First-principles data

[r²SCAN] Ca2Rh4CuSb3 in P-4m2: Sb 5p orbital occupancy per atom = 3.6, occupied Sb 5p band center relative to the Fermi level = -3.98 eV
[r²SCAN+U] SrLaNiTaO6 in Cm: Ta 5d orbital occupancy per atom = 2.4, occupied Ta 5d band center relative to the valence band maximum = -4.70 eV, O 2p orbital occupancy per atom = 5.0, occupied O 2p band center relative to the valence band maximum = -3.08 eV
[r²SCAN] Sr2Ga3Al4Sn in #115: density of states at the Fermi energy including spin-orbit interaction = 0.22 per eV per atom
[r²SCAN] CaNiC2 in #38: smallest carbon–carbon separation d_min = 1.33 Å, nearest-neighbour bond length d(Ni–C) = 1.96 Å, nearest-neighbour bond length d(Ca–C) = 2.69 Å
[r²SCAN] Y5Al2Bi in #140: ωp = 1.90 eV, Fermi-surface rms average of vF = 2.30 ×10⁵ m/s, bulk resistivity × electron mean free path = 33.8 ×10⁻¹⁶ Ω m², min. plasma freq. = 1.87 eV, Drude plasma energy (maximum over directions) = 1.97 eV, resistivity–mean free path product along the best axis = 31.4 ×10⁻¹⁶ Ω m²
[r²SCAN] LaYIr2Ga2 in #164: mean La Bader volume = 21.7 Å3, mean Y Bader volume = 14.4 Å3, mean Ir Bader volume = 28.0 Å3, mean Ga Bader volume = 16.8 Å3
[r²SCAN] HfNb3Ga2C2 in #156: unscreened Drude plasma energy = 3.53 eV, lowest unscreened intraband plasma energy over electric-field directions = 2.69 eV, lowest volume plasmon energy Ep = 19.22 eV, solar absorptance at zero transmittance = 47 %, visible light transmittance of a 10 nm film = 24 %, hyperbolic spectral bandwidth Δ(ħω) = 0.00 eV
[r²SCAN] Ca2Pd5Zn2Ga in #127: nearest-neighbour bond length d(Pd–Zn) = 2.50 Å, nearest-neighbour bond length d(Pd–Ga) = 2.71 Å, nearest-neighbour bond length d(Ca–Zn) = 2.77 Å